Calculated properties

crystal  symmetry  system  functional  remark  result
the gas-phase dissociative electron attachment e⁻ + Pt(MeCp)Me → PtMe + MeCp⁻  -  -  B2GP-PLYP-D3(BJ)//ωB97X-D3(BJ)  not checked against measurements; a ground state's spin is unsure  0 K thermochemical threshold energy 1.07 eV
interstitial fluorine at the Σ = 5 (310)[001] symmetrical tilt grain boundary in fluorite-type NiSi2  -  one impurity atom per 0.92 nm²  PBEsol  not checked against measurements; the fracture surfaces are metastable; the cut leaves faces that lie above the crystal's plain ones  change in ideal work of separation per segregant atom, Rice-Wang thermodynamic model, segregant remaining at its as-fractured site (negative if embrittling) -0.71 eV
a-Al2O3 (7.2 OH/nm²)  -  Mo(C6H6)2 adsorbed on a full inhibitor layer of aniline (bound by aniline + OH* → C6H6N* + H2O; 4.5 per nm²), A = 1.11 nm² per cell  transition-state theory on rev-vdW-DF2//r2SCAN+rVV10  not checked against measurements; a structure isn't fully relaxed; one patch of a glass that a learned potential made; the slab has a lower form; with estimated vibrations  Arrhenius activation energy of molecular desorption at 250 °C 0.38 eV; log10(k_des/s⁻¹) for molecular desorption at 150 °C 11.8; log10(k_des/s⁻¹) for molecular desorption at 250 °C 12.7
clean GaN (10-10) facet  -  neutral P atom on N's site, A = 1.32 nm² per surface cell  r2SCAN+rVV10  this method missed its lab check  segregation energy from the 6th layer to the outermost layer, negative when segregation is favoured -2.25 eV; subsurface segregation energy from layer 6 to layer 2, negative if favored -0.61 eV; subsurface segregation energy from layer 6 to layer 3, negative if favored -0.28 eV; ΔE(6→4), negative when favorable -0.06 eV
O at an interstitial site in amorphous Ga-Zn oxide (Ga:Zn = 1:1 at. ratio)  -  at a site where it rests at charge 0 as a peroxide ion, with O bonded to Ga at 1.94 Å, Zn at 2.05 Å, Zn at 2.06 Å, and O bonded to Zn at 1.95 Å, Zn at 2.33 Å, Zn at 2.41 Å  HSE06 (relaxed in HSE06)  a learned potential made the glass; not checked against measurements, and a related check on crystals missed; one site in one model  (−/0) charge transition level below the CBM 1.09 eV; (2−/−) charge transition level below the CBM 1.55 eV; (2−/0) charge transition level above the VBM 1.28 eV; (−/0) charge transition level above the VBM 1.51 eV; (2−/−) charge transition level above the VBM 1.05 eV
HCO* → CO* + H* on Rh(111) at a CO precoverage of 6.0 nm⁻²  -  in-plane cell area 1.01 nm²  harmonic transition-state theory on rev-vdW-DF2  this method missed its lab check on clean surfaces' barriers  log10(k1/s⁻¹), forward step, T = 200 °C 9.0; log10(k1/s⁻¹), forward step, T = 300 °C 9.7; log10(k1/s⁻¹), forward step, T = 400 °C 10.3; log10(k_rev/s⁻¹) at 300 °C, per site at unit coverages 0.5
AlN(0001), with NH2 on three in four of the top Al atoms and NH3 on the rest  -  O atom (bonded to Mo; accepting an H bond from N; one of 2 alike) of intact adsorbed MoO2Cl2, coverage 1.00 per nm²  HSE06 ΔSCF on r2SCAN+rVV10 geometries  not checked against measurements; the slab has an unscreened polarization field; less sure, as electrons probably drifted into a level that the hole pulls down  O 1s binding energy shift relative to O bonded to Mo in gas-phase MoO2Cl2 -3.09 eV
transition state for HfCl4 + Si(OH)(OSiH3)3 → Hf(OSi(OSiH3)3)Cl3 + HCl in the gas phase  -  singlet path; second reactant: a molecular model of a lone silanol; surface modeled: silica  ωB97X-D3(BJ)  another of the model's groups binds in the highest saddle, which may lie too low  length of the breaking Hf–Cl bond 2.75 Å; Mayer bond order (MBO) of the Hf–Cl bond being broken 0.41; length of the breaking H–O bond 1.44 Å; Mayer bond order (MBO) of the H–O bond being broken 0.20; Hf···O separation in the nascent bond 2.11 Å; Mayer bond order of the forming Hf-O bond 0.66
4H-carborundum  No. 186  fluorine incorporated on the carbon sublattice paired with boron incorporated on the silicon sublattice, 4H host, complex of charge +2 spanning the Si site (4 C atoms 1.88–1.89 Å away) and the C site (4 Si atoms 1.88–1.90 Å away)  r²SCAN  such values missed their lab check  initial-state ΔBE(C 1s) vs. defect-free crystal (single atom at r = 2.1 Å from defect center) 0.82 eV; average change in carbon 1s binding energy from its perfect-crystal value for 2 atoms 2.2 Å from the defect center (initial-state approximation) 0.88 eV; average change in silicon 2p binding energy from its perfect-crystal value for 2 atoms 2.6 Å from the defect center (initial-state approximation) 1.83 eV; initial-state ΔBE(Si 2p) vs. defect-free crystal (single atom at r = 2.8 Å from defect center) 1.72 eV; initial-state ΔBE(C 1s) vs. defect-free crystal (single atom at r = 3.1 Å from defect center) 1.04 eV; initial-state C 1s core-level binding energy shift relative to the pristine crystal, averaged over 2 atoms at 3.2 Å from the defect center (lower value of 2 inequivalent site types at that distance) 0.95 eV
amorphous In-Ga-Zn oxide (In:Ga:Zn = 4:2:3)  -  O atom (bonded to 2 In and 1 Ga; 2.91 Å from the defect) at an O vacancy holding one H (charge -1; as H on metal; the missing O was bonded to 2 In and 2 Ga; nearest metals In at 1.5 Å, Zn at 1.7 Å, In at 2.3 Å, Ga at 2.8 Å and Ga at 3.7 Å)  r²SCAN  not checked against measurements; a learned potential made the glass; metals trap two of the electrons, and in HSE06 such forms are almost never as stable as charge +1; without the cell's charged background, about 0.2 eV higher per unit of positive charge; with the core hole its sign may differ  O 1s BE shift (initial state only) vs. mean O BE of the defect-free film -0.29 eV; O 1s binding energy shift without final-state effects, relative to the same atom in the absence of the defect 0.15 eV
HF2⁻-induced splitting of the Si–N bond of the water-solvated silicon nitride cluster Si(NH2)2F-NHSiH3  -  1 M etchant, 6 more waters treated explicitly, associative channel  ωB97M-V/SMD//B3LYP-D4  this method missed its lab check; in ωB97M-V/SMD it lies below a neighboring minimum, so is no barrier from that side  Gibbs free energy of TS2 (2 H transfers) relative to the separated reactants at 25 °C 10.6 kJ mol⁻¹
amorphous Ga2O3  -  one H2O molecule, at one cell's lowest site, centred 2.24 Å from the nearest atom of the undisturbed glass, closest contact H to O 1.68 Å  PBE0-D3(BJ) on r2SCAN+rVV10 geometries  not checked against measurements; a learned potential made the glass; for the intact gas, which may also react with the glass  solution energy E_sol (gas-phase reference, negative = bound) -0.30 eV
methylated a-SiO2 (SiOCH model) with 2.8 Si-CH3 and 1.4 OH per nm²  -  reaction OH* + CF3C2H4SH → C3H4F3S* + H2O, A = 1.45 nm², P = 10 Pa  transition-state theory on r2SCAN+rVV10  not checked against measurements; one patch of a glass that a learned potential made; the slab may have a lower form  Arrhenius desorption energy E_des of the gaseous product, T = 250 °C 0.25 eV; lg(A/s⁻¹), desorption of the gaseous product, T = 250 °C 14.4; log10 of the desorption rate constant of the gaseous product in s⁻¹ at 250 °C 11.9
wet-chemical Si-Si bond oxidation by aqueous peracetic acid in a Si(OH)F2-SiH3 cluster representing silicon  -  reactants plus 3 explicit H2O, etchant conc. 1 M, multistep oxidative route  r2SCAN-D4/SMD//B3LYP-D4  this method missed its lab check  Gibbs free energy of the reactant complex relative to the separated reactants at 25 °C 12.1 kJ mol⁻¹; G(TS1) − G(separated reactants) for Si–O bond formation with H transfer at 25 °C 33.8 kJ mol⁻¹; G_rel of the intermediate (adduct, 25 °C, separated reactants as reference) 22.1 kJ mol⁻¹; relative Gibbs energy of TS2 at 25 °C (forming Si–O, breaking Si–Si and O–O, separated reactants = 0) 7.4 kJ mol⁻¹; Gibbs free energy of the product complex relative to the separated reactants at 25 °C -520.9 kJ mol⁻¹
the aqueous cleavage of the Si-O bond of SiF3-OSi(OSiH3)3 (a cluster model of SiO2) by HF  -  3 further explicit waters, etchant at 1 mol/L, associative path  LC-ωPBE-D3(BJ)/SMD//B3LYP-D4  this method missed its lab check  Gibbs free energy of the reactant complex relative to the separated reactants at 25 °C 31.5 kJ mol⁻¹; G(TS1) − G(separated reactants) for Si–F bond formation with H transfer at 25 °C 33.3 kJ mol⁻¹; G_rel of the 1st intermediate (adduct, T = 25 °C, referenced to separated reactants) -7.7 kJ mol⁻¹; Gibbs free energy of TS2 (Si–O bond formation) relative to the separated reactants at 25 °C 14.2 kJ mol⁻¹; Gibbs free energy change from the separated reactants to the second intermediate, an adduct, at 25 °C 5.5 kJ mol⁻¹; ΔG(separated reactants → adduct IM3) at 25 °C -3.1 kJ mol⁻¹
interstitial F in amorphous InGaZnO4  -  charge -1, as a fluoride ion, with F bonded to Ga at 1.91 Å, Zn at 2.09 Å  r²SCAN  a learned potential made the glass  highest harmonic wavenumber of the defect with the host atoms frozen 426 cm⁻¹; Bader charge of that F -0.80 e
gas-phase reaction Re(CO)4 → Re(CO)3 + CO  -  -  a collision-limit estimate on r2SCAN-D4//PBE0-D3(BJ)  not checked against measurements  log10 of the upper limit to the high-pressure-limit rate constant (s⁻¹) at 200 °C -6.1; log10 of the upper limit to the high-pressure-limit rate constant (s⁻¹) at 300 °C -1.9; log10 of the upper limit to the high-pressure-limit rate constant (s⁻¹) at 400 °C 1.1
isolated slab with 8 metal-atom layers built from bulk P42/nmc ZrO2 in the (112) orientation  -  indexed using lattice constants 3.6 × 3.6 × 5.2 Å, double-sided O adsorption as peroxo species, +3 O per face per lateral cell of 37 Å²  one-shot HSE06 on r2SCAN+rVV10 orbitals and geometries  not checked against measurements; the k-mesh can miss a band edge  electron affinity from the bulk CBM, averaged over both surfaces 3.64 eV
the gas-phase ion-pair formation e⁻ + POBr → PBr⁺ + O⁻ + e⁻  -  -  r2SCAN-D4//ωB97X-D3(BJ)  not checked against measurements  0 K thermochemical threshold energy 13.97 eV
cubic molybdenum (Mo)  No. 229  complex of two aluminum atoms replacing two molybdenum atoms, 108-site supercell, 2.76 Å apart, on lattice sites 2.73 Å apart, sharing no host neighbours  RPBE on rescaled r2SCAN geometries  the same calculation in r2SCAN missed its lab check on indium's pairs in Cu and Ag  binding energy (positive for attraction) -0.325 eV
adsorbed BH2N(C(CH3)(NCH3))(CH3) on the (10-11) surface of ruthenium  -  -  RPBE//rev-vdW-DF2  the same calculation in rev-vdW-DF2 missed its lab check  binding energy to the surface (negative if bound) -1.63 eV; formation energy ΔEf with respect to gaseous BH3, NH3, CH4 and H2 2.42 eV
single gas-phase pair of neutral Be and K atoms  -  lowest-lying state found, central collision (b = 0), energy in the centre-of-mass frame  scalar-relativistic MP2  not checked against measurements  closest-approach distance at 1000 eV 0.2763 Å; closest-approach distance at 3000 eV 0.1518 Å
rhodium cluster (n = 5) on a bare ZrN(100) substrate  -  adsorption only, no surface reaction  RPBE  the same calculation in r2SCAN+rVV10 missed its lab check; the program warned about an electronic state  energy of the heaped or upright form less the flat-lying form -0.81 eV
Hf impurity replacing Zr at the 180° DW on (010) in the polar o-phase (Pca2_1) of ZrO2  -  Pbca-like wall, tetragonal mode reversed, polar layers in registry, charge state 0, defect at (0, 0, 0) in the nonpolar parent cell, one defect per 54 Å² of wall, wall motion with O passing through the cation plane  PBEsol on r2SCAN+rVV10 geometries  not checked against measurements  easier-direction activation barrier for a domain-wall step across the defect 0.691 eV; energy barrier for the DW to step through the point defect, hard direction of motion 0.698 eV; highest overall energy barrier for domain-wall motion past the defect in the easier direction 0.693 eV; Ea for domain-wall motion past the defect (overall, hard direction) 0.698 eV; pristine-wall migration barrier for the same area of wall 0.650 eV
a-InGaZnO (In:Ga:Zn = 2:3:1)  -  O vacancy (charge +1; the missing O was bonded to 1 In, 2 Ga and 1 Zn; nearest metals Ga at 1.8 Å, Ga at 2.3 Å, In at 2.3 Å, Zn at 2.8 Å and Ga at 3.4 Å)  r²SCAN  not checked against measurements; a learned potential made the glass; this form is never the stable one in HSE06  standard deviation of the complete electron paramagnetic resonance line shape from hyperfine coupling to indium, gallium and hydrogen nuclei 94.9 mT; RMS field spread σB of the whole In, Ga and H EPR hyperfine pattern about its center of gravity (largest single-nucleus contribution excluded) 63.7 mT; fractional spin participation ratio in a supercell of approximately 170 atoms 0.043
a-Si3N4 with NH2 and NH surface densities of 4.3 and 4.3 nm⁻²  -  band of the wag of NH2 bonded to Si (one mode per cell), in-plane cell area of 1.2 nm²  PBEsol  such values missed their lab check in r2SCAN+rVV10; one small patch, and a learned potential made the glass; less sure, as it couples to atoms that were held  ν̃_harm 667 cm⁻¹
diamond-cubic Ge  Fd-3m  S on Ge's site next to interstitial O, at the measured lattice, charge 0, C1 symmetry, local vibrational mode: the highest of 4, an asymmetric Ge-O-Ge stretch  HSE06  -  ω_harm (64-site cell, 1 k-point) 860 cm⁻¹
tetragonal BaNb4O6  No. 123  r2SCAN-optimized geometry  HSE06 + Boltzmann transport with a constant mean free path  not checked against measurements  orbital magnetoresistance with the field perpendicular to the current (three-axis average, field × mean free path = 100 T nm) 0.74 %; orbital magnetoresistance with the field perpendicular to the current (three-axis average, field × mean free path = 1000 T nm) 25 %; orbital magnetoresistance with field parallel to current (average of three axes, B times mean free path = 100 T nm) 0.32 %; orbital magnetoresistance with field parallel to current (average of three axes, B times mean free path = 1000 T nm) 4.2 %
gaseous vtms  -  10 Pa in 100 Pa of N2, vtms: vinyltrimethylsilane, SiC5H12  unimolecular rate theory on ωB97M-V//PBE0-D3(BJ)  this method missed its lab check on main-group rates; faster routes may be missing  common logarithm of the upper bound to the total one-step unimolecular thermal decomposition rate in s⁻¹ at 100 °C -35.2; common logarithm of the upper bound to the total one-step unimolecular thermal decomposition rate in s⁻¹ at 200 °C -23.8; common logarithm of the upper bound to the total one-step unimolecular thermal decomposition rate in s⁻¹ at 300 °C -16.4; common logarithm of the upper bound to the total one-step unimolecular thermal decomposition rate in s⁻¹ at 400 °C -11.1; lower bound on decomposition temperature T_dec, defined by a total one-step unimolecular rate of 0.01 s⁻¹ 700 °C
wz-Al0.83Sc0.17N with a cation-site Y concentration of 16.7%  -  zero pressure, one Al32Sc8Y8N48 SQS  HSE06  -  vL along c at constant D 8.43 km/s
the aqueous cleavage of the Si-O bond of Si(OH)3-OSn(OH)3 (a cluster model of a silicate of Sn) by H3PO4  -  3 further explicit waters, etchant at 1 mol/L, associative path  B3LYP-D4/C-PCM  this method missed its lab check; the metal has fewer neighbors than in many solids, so may react far more easily than its film; the metal may hold too few waters; forms with a further bridge, which can be much lower, were left out  Gibbs energy change at 25 °C on going from the structure at the foot of the ωB97M-V barrier to the one at its top 60.3 kJ mol⁻¹
Si(100)-(2×1), with one NH2 and one H on each dimer, and every NH2 on the same side of the row  -  Br atom (no bond to the surface; accepting 2 H bonds from N) of reacted HBr (split into Br (with no bond to the surface) and H (on N)), coverage 0.85 per nm²  r2SCAN ΔSCF on r2SCAN+rVV10 geometries  its lab check passed, but had no case like this; other products may be lower  binding energy Eb of the bromine 3d5/2 level with respect to the vacuum level of the surface without adsorbates (calibrated to one measured line) 71.45 eV